First-principles data

compound, space group, system, theory, remark, result
amorphous In-Ga-Zn oxide (In:Ga:Zn = 1:1:2), -, "O atom (bonded to 1 In and 2 Zn; 1.67 Å from the defect) at interstitial H (charge -1; as a hydroxyl; nearest metals Zn at 2.4 Å, Zn at 2.5 Å, Zn at 2.6 Å, Zn at 2.7 Å and In at 2.8 Å)", LAK on r²SCAN geometries, "such values missed their lab check; a learned potential made the glass; it may ionize in a larger cell; metals trap two of the electrons, and in HSE06 such forms are almost never as stable as charge +1", quadrupole coupling C_Q of ¹⁷O 2.98 MHz
amorphous gallium zinc oxide with an atomic Ga:Zn ratio of 1:2, -, "H atom (of a hydroxyl; nearest O at 1.025 and 1.52 Å; its O has Ga at 1.92 Å (which has 4 O), Zn at 2.01 Å (4 O), Zn at 2.28 Å (5 O)) at interstitial H (charge +1; as a hydroxyl; nearest metals Ga at 2.2 Å, Ga at 2.4 Å, Zn at 2.5 Å, Zn at 2.7 Å and Zn at 2.9 Å)", r²SCAN, "such values missed their lab check, which had only other elements; a learned potential made the glass", quadrupole coupling C_Q of ²H 0.144 MHz; field-gradient asymmetry η 0.17
"aqueous conversion of [Zn(C6H6NO6)(H2O)2]⁻ (distorted octahedral, singlet, ligand bound by 1 amine N and 3 carboxyl O) to [Zn(C6H6NO6)(H2O)]⁻ (trigonal bipyramidal, singlet, ligand bound by 1 amine N and 3 carboxyl O)", -, "balanced by liquid water; ligand, in any protonation state: nitrilotriacetate", LC-ωPBE-D3(BJ)/SMD//B3LYP-D4 with no outer waters, not checked against measurements, standard Gibbs energy change at 25 °C -18.0 kJ/mol
abstraction reaction VCl4 + H → VCl3 + HCl in the gas phase, -, -, transition-state theory with Eckart tunneling on ωB97M-V//ωB97X-D3(BJ), not checked against measurements, "log10 of the reaction probability per collision (100 °C, high-pressure limit) -3.3; log10 of the reaction probability per collision (200 °C, high-pressure limit) -2.8; log10 of the reaction probability per collision (300 °C, high-pressure limit) -2.5; log10 of the reaction probability per collision (400 °C, high-pressure limit) -2.3"
Cu-Al compound CuAl2, "I4/mcm, no. 140", "Pt randomly substituted for Cu, 2.9 defects per 100 lattice sites, i.e. 9% of the Cu sublattice", r²SCAN on PBEsol geometries, -, density of states at the Fermi level 0.32 states/(eV atom)
ordered AlSb0.5As0.5, "P-4m2, no. 115", "niobium incorporated on the aluminum sublattice (NbAl), ordered phase of the alloy", HSE, -, zero phonon line (electron capture at charge +1) 1.05 eV; relaxation energy (electron capture at charge +1) 0.13 eV; mean phonon energy (electron capture at charge +1) 32 meV; lower bound on the Huang Rhys factor (electron capture at charge +1) 4.2; classical barrier to nonradiative capture (electron capture at charge +1) 1.58 eV; emission peak if radiative (electron capture at charge +1) 0.92 eV
oxygen vacancy with 2 added fluorine atoms near the interface of SiO2 deposited on 4H-SiC(11-20), -, "in the amorphous SiO2, 0.6 Å away from interface 1", TASK, one site in one model; one charge is only metastable; includes a wider rearrangement of the stack; its rebonding leaves an atom further out short of a bond; the same calculation in HSE06 missed its lab check, transition level above valence band of 4H-SiC (+1/0) -1.16 eV
bare GaAs(110), -, "C atom (bonded to 3 H and Al, and to Ga of the surface) of intact adsorbed AlMe3, coverage 0.74 per nm²", PBEsol ΔSCF on r²SCAN+rVV10 geometries, not checked against measurements, core-level C 1s binding-energy shift (relative to C bonded to 3 H and Al in gaseous AlMe3) -0.58 eV
the reaction TaI5* → TaI4* + I* on Al-terminated Al3Ta(110) precovered with 3.6 CH3CH(CH2)CH3 per nm², -, 1.4 nm² cell, RPBE//rev-vdW-DF2, "the layer rearranges into a higher form than its reference, and a lower one may exist; the reactant is unbound in this method, so this means little", activation barrier from the adsorbed reactant 0.14 eV
"NH2 adsorbed on hydroxylated rutile SnO2(110), with 4.7 terminal OH and 4.7 bridging OH per nm²", -, "coverage 0.78 per nm², intact", r²SCAN+rVV10, "not checked against measurements; depends on the slab's thickness; at best metastable, as a reacted form is lower in r2SCAN+rVV10", adsorption energy (negative if bound) -0.46 eV
a-InGaZnO (In:Ga:Zn = 1:4:1), -, "Zn atom (bonded to 4 O; 2.31 Å from the defect) at interstitial H (charge +1; as a hydroxyl; nearest metals Ga at 2.3 Å, Zn at 2.3 Å, Ga at 2.4 Å, Ga at 2.5 Å and In at 2.8 Å)", r²SCAN, such values missed their lab check; a learned potential made the glass, quadrupole coupling C_Q of ⁶⁷Zn 29.2 MHz; field-gradient asymmetry η 0.13
W(110) with one threefold-site O atom per two top-layer W atoms (2×1 periodicity), -, "Al atom (in C2H6Al; bonded to 2 C, and to 2 O of the surface) of the adsorbed product of the step AlMe3 → AlMe2* + Me*, adsorbate coverage of 0.88 per nm²", r²SCAN on r²SCAN+rVV10 geometries, the product may have lower forms, "Bader charge of Al (ground state) 2.34 e; Bader charge of Al (with the core hole, counting its charge) 2.52 e; adsorbate's gain of Bader electrons with the core hole (which overstates the charge transfer) 0.37"
the gas-phase ligand exchange VCl4 + SiH(CH3)3 → VHCl3 + SiCl(CH3)3, -, -, transition-state theory with Eckart tunneling on PW6B95-D3(BJ)//ωB97X-D3(BJ), not checked against measurements, "log10 of the rate constant in cm³ molecule⁻¹ s⁻¹ (100 °C, high-pressure limit) -24.6; log10 of the rate constant in cm³ molecule⁻¹ s⁻¹ (200 °C, high-pressure limit) -22.4; log10 of the rate constant in cm³ molecule⁻¹ s⁻¹ (300 °C, high-pressure limit) -21.0; log10 of the rate constant in cm³ molecule⁻¹ s⁻¹ (400 °C, high-pressure limit) -20.0"
ordered Hf0.5Zr0.5O2, "Pc, no. 7", "pair made of yttrium incorporated on the hafnium sublattice and gallium incorporated on the hafnium sublattice (YHf–GaHf), polar orthorhombic phase, Hf and Zr in alternate (001) planes, charge -1, spin 1/2, about C1 symmetry, nucleus: Ga with 6 O at 1.95 to 2.10 Å, part of the defect, 1.95 Å from the atom with the most spin", DD-PBE0 on HSE06 geometries, "a lower, rearranged state exists", net spin on the atom (in its Voronoi cell) -0.011 electrons
decomposition of surface-bound CH3C(O)2CHC(CH)O to surface-bound CH3C(O)2CHC(C)O and hydrogen adatom on Rh(100), -, -, r²SCAN+rVV10//rev-vdW-DF2, the same calculation in rev-vdW-DF2 missed its lab check, activation barrier from the adsorbed reactant 0.65 eV
N vacancy with added 2 H near the interface of pseudomorphic Al0.25Ga0.75N on GaN(0001), -, "in the GaN, 1.6 Å away from interface 1 with Al0.25Ga0.75N, gallium face (0001)", HSE, one site in one model; the passivant doesn't stay bonded at the defect; its depth differs with its charge; not checked against measurements, binding energy (positive if bound) relative to 2 separate atoms of interstitial H 5.3 Å into the GaN (Fermi level at the VBM of GaN) -0.59 eV
α-cristobalite SiO2(101) with 4.9 single silanols per nm², -, "O atom (in C8H24N4O3Ta; bonded to H and O) of the adsorbed product of the step O-Ta(NMe2)4* + O3 → O-Ta(NMe2)3(NMeCH2-OOOH)* (earlier: Ta(NMe2)5 binds at O-H and loses NMe2 as HNMe2), coverage 0.61 per nm²", r²SCAN ΔSCF on r²SCAN+rVV10 geometries, "not checked against measurements; the product may have lower forms; less sure, as electrons probably drifted into a level that the hole pulls down", core-level O 1s binding-energy shift (relative to O bonded to O in gaseous O3) -2.36 eV; final-state (screening) part of the O 1s shift (relative to O bonded to O in gaseous O3) -1.59 eV
the reaction ZrCp2Cl2* → Zr(cyclo[CCHCHCHCH])CpCl2* + H* on Al-terminated D023-ZrAl3(110), -, -, harmonic transition-state theory on r²SCAN+rVV10//rev-vdW-DF2, the same calculation in rev-vdW-DF2 missed its lab check on barriers, "log10 of the forward rate constant in s⁻¹ (200 °C) 4.8; log10 of the forward rate constant in s⁻¹ (300 °C) 6.1; log10 of the forward rate constant in s⁻¹ (400 °C) 7.1; log10 of the backward rate constant in s⁻¹ (300 °C, per site at unit coverages) 3.2; log10 of the reaction probability per collision from the gas (300 °C) -2.6"
product complex of the gas-phase protolysis RhCp(CO)2 + PH3 → Rh(PH2)(CO)2 + CpH, -, S = 0, ωB97M-V//ωB97X-D3(BJ), not checked against measurements, enthalpy at 298 K relative to the separated reactants 47.9 kJ/mol
"N-adsorbed InP(110) (θ = 2.7 N/nm², initially adsorbate-free surface)", -, "reaction NH3(g) → N(surface) + 3/2 H2(g), lateral cell area of 1.47 nm²", HSE06//r²SCAN+rVV10, "r2SCAN+rVV10 missed its lab check on metals; a rebuilt layer, which a real surface needn't reach", mean reaction energy (from zero up to this coverage) 1.40 eV
amorphous InGaZnO4, -, "O vacancy holding one H (charge 0; as H on metal; the missing O was bonded to 1 In, 2 Ga and 1 Zn; nearest metals Ga at 1.8 Å, Zn at 2.1 Å, In at 2.3 Å, Ga at 2.4 Å and In at 3.3 Å)", r²SCAN, not checked against measurements; a learned potential made the glass; it may ionize in a larger cell; this form is never the stable one in HSE06, "standard deviation of the whole ESR pattern from In, Ga and H hyperfine splittings 333.4 mT; standard deviation of the whole ESR pattern from In, Ga and H hyperfine splittings (without the nucleus that adds most) 22.5 mT; participation ratio of the spin (as a share of a cell of about 170 atoms) 0.061"
wurtzite AlN, P63mc, "Au on Al's site, charge 0, spin 1, about C1 symmetry, nucleus: Al with 4 N at 1.88 to 1.90 Å, 3.12 Å from the atom with the most spin", r²SCAN on HSE06 geometries, -, quadrupole coupling eQVzz/h of ²⁷Al 3.11 MHz; net spin on the atom (in its Voronoi cell) 0.001 electrons
Ge, -, "pair made of the fluorine interstitial and sulfur at a substitutional site (F_{i}–S_{Ge}), at the measured lattice, charge +1, C3v symmetry, local vibrational mode: the only one, mainly a stretch of Ge-F", GGA-PBEsol, the cell may be too small, "harmonic wavenumber (64-site cell, one k-point) 409 cm-1"
amorphous indium gallium oxide with an atomic In:Ga ratio of 3:1, -, "In atom (with a share of the trapped electrons; neighbours O at 2.08, 2.11, 2.13 and 2.28 Å; nearest metal In at 2.94 Å; 1.83 Å from the defect) at an O vacancy (charge 0; the missing O was bonded to 3 In; nearest metals In at 1.6 Å, In at 1.8 Å, In at 2.3 Å, Ga at 3.6 Å and In at 3.8 Å)", HSE06 on r²SCAN geometries, "such values missed their lab check, which had only other elements; a learned potential made the glass; the sign means little, as η is near 1", quadrupole coupling C_Q of ¹¹⁵In -126 MHz; field-gradient asymmetry η 0.90